When the Cr-Pd compound Cr₃Pd in Pm3̄n, cubic is calculated with HISS, the calculated E_gap is 0.00 eV.
We ran AM05 on the lanthanum platinum tin silicide LaPtSn₂Si in I4mm, tetragonal and found that its heat of formation is -0.74 eV/atom.
When the Co-Pt-Ni compound CoPt₃Ni₄ in Imm2, orthorhombic (under biaxial strain of +1% in the (100) plane) is calculated with HISS (remark: doubtful: the cells may be in different spin or electronic states, so their differences needn't come from the stated change), the net spin moment is 0.81 μB/atom.
When the copper zirconium fluoride CuZrF₆ in P1̄, triclinic is calculated with LDA (VWN), the net spin moment is 0.00 μB/atom.